Calculated properties

Formula  Space group  Functional  Formation enthalpy [eV per atom]
Nb6C  No. 162  MS-PBEl  0.00
KMg4Bi3  P4/mmm  PET-OMat-S (machine-learned potential)  -0.31